1. ZnGe(PO4)2 (C2/m), electrons: r2SCAN+SOC S at carrier concentration 1e+18 cm⁻³ and T = 900 K -534 μV K⁻¹, S at carrier concentration 1e+19 cm⁻³ and T = 900 K -337 μV K⁻¹, S at carrier concentration 1e+20 cm⁻³ and T = 900 K -156 μV K⁻¹
2. Cu2HgSiTe3Se (Cm), electrons: r2SCAN+SOC (remark: The undoped crystal's own electrons and holes change the coefficient by 10 μV/K or more up to 10¹⁸ per cm³ at 300 K, up to 10¹⁹ at 600 K and up to 10¹⁹ at 900 K, and the second set's often at heavier doping and lower temperature too. Those values hang on the gap, and on giving electrons and holes the same relaxation time. r2SCAN usually makes a gap too narrow. HSE06 gives these bands a gap of 0.59 eV) S at carrier concentration 1e+18 cm⁻³ and T = 900 K -71 μV K⁻¹, S at carrier concentration 1e+19 cm⁻³ and T = 900 K -110 μV K⁻¹, S at carrier concentration 1e+20 cm⁻³ and T = 900 K -123 μV K⁻¹